Simulation summary

With DFT (PBEsol), we obtain for LiNbO3-type ZnSnO3 (R3c) a density of 6.84 g/cm³ and an energy above competing phases of 30 meV/atom.